Within RPBE on r²SCAN geometries, solute Ag atoms in AlSc [#221] (chemical-potential range limited by precipitation of the pure elements or by vacancies forming spontaneously, without other compounds as competing phases) (remark: the same calculation in r2SCAN missed its lab check; this route is in doubt) is found to have an equilibrium E_a for Sc-vacancy-assisted diffusion from the ground-state site, Sc-rich of 3.67 eV, an equilibrium activation energy Q for diffusion via Al vacancies in the Sc-rich limit, measured from its lowest-energy site of 2.78 eV, an equilibrium activation energy Q for diffusion via Sc vacancies in the Al-rich limit, measured from its lowest-energy site of 1.46 eV and an equilibrium E_a for Al-vacancy-assisted diffusion from the ground-state site, Al-rich of 4.03 eV.